Computed values

GGA-PBEsol run on HfGeO4 (I41/a), (001) surface, 7.8 Å film finished: conduction band minimum below the vacuum level = 3.90 eV
DFT-LDA run on orthorhombic InAgS2(010), 8.2 Å film finished: conduction band minimum below the vacuum level = 4.88 eV
PBE+D3(BJ) run on rhombohedral GaAlO3 (gallium aluminum oxide) (R3c, no. 161), (11-20) surface, 7.3 Å film finished: conduction band minimum below the vacuum level = 4.57 eV
HSE run on monoclinic LuGaO3 (lutetium gallium oxide) (C2/m, no. 12), (001) surface, 11.9 Å film finished: conduction band minimum below the vacuum level = 4.19 eV
GGA-PBEsol run on orthorhombic GaAl4P5 (gallium aluminum phosphide) (Imm2, no. 44), (100) surface, 3.9 Å film finished: conduction band minimum below the vacuum level = 3.83 eV
PBEsol0 run on orthorhombic YSc2In2N5 (yttrium scandium indium nitride) (Imm2, no. 44), (010) surface, 9.2 Å film finished: conduction band minimum below the vacuum level = 2.16 eV
HSE06@PBE run on ZrGeO4 (Cmmm), (100) surface, 13.1 Å film finished: conduction band minimum below the vacuum level = 6.19 eV
GGA-PBEsol run on Sn2S3Se, sheet finished: conduction band minimum below the vacuum level = 5.29 eV
r²SCAN run on GaTe (gallium telluride), 2D sheet finished: conduction band minimum below the vacuum level = 3.70 eV
r²SCAN run on AlAs, (110) film, about 8 Å thick, with Sb for the outermost As finished: conduction band minimum below the vacuum level = 4.22 eV
rVV10 run on rhombohedral PbBi2Se4 (lead bismuth selenide) (R-3m, no. 166), 2D sheet, 2 layers finished: conduction band minimum below the vacuum level = 5.24 eV
HSE run on monoclinic Sn3SSe5 (Cm, no. 8), 2D sheet, 4 layers (remark: doubtful) finished: conduction band minimum below the vacuum level = 5.00 eV
HSE06@PBE run on tetragonal Al2GaPAs2(100) (I-4m2, no. 119), 6.0 Å film finished: conduction band minimum below the vacuum level = 4.77 eV
HSE run on monoclinic MoWSe2Te2 (Pm, no. 6), 2D sheet, 2 layers (remark: doubtful) finished: conduction band minimum below the vacuum level = 3.65 eV
r²SCAN+D3(BJ) run on rhombohedral CdCl2 (cadmium chloride) (R-3m, no. 166), 2D sheet, 2 layers finished: conduction band minimum below the vacuum level = 3.90 eV
r²SCAN run on monoclinic W5S6Se4 (Cm, no. 8), 2D sheet, 1 layer finished: conduction band minimum below the vacuum level = 3.65 eV
GGA-PBE run on 4H-SiC(10-10) (P63mc, no. 186), 5.3 Å film, hydrogen-capped finished: conduction band minimum below the vacuum level = 1.61 eV
GGA-PBE run on Pb2SO, 2D sheet finished: conduction band minimum below the vacuum level = 2.92 eV
GGA-PBEsol run on tetragonal Hg3S2Se(100) (I-4m2, no. 119), 6.3 Å film finished: conduction band minimum below the vacuum level = 4.69 eV
GGA-PBEsol run on Si2GeSn (R3m), (11-20) surface, 6.1 Å film, hydrogen-capped finished: conduction band minimum below the vacuum level = 3.39 eV
HSE run on GaInAsSb (P3m1), (11-20) surface, 4.4 Å film finished: conduction band minimum below the vacuum level = 3.43 eV
HSE06@PBE run on SnGeSeTe (P4mm), (110) surface, 8.9 Å film (remark: doubtful: the step to a band edge, which was taken from another method's bands, may not hold here) finished: conduction band minimum below the vacuum level = 3.74 eV
PBE0@PBE run on δ-H4NBr(110), 11.2 Å film finished: conduction band minimum below the vacuum level = 1.17 eV
GGA-PBE run on monoclinic GaInSeTe(100) (C2, no. 5), 4.2 Å film finished: conduction band minimum below the vacuum level = 3.99 eV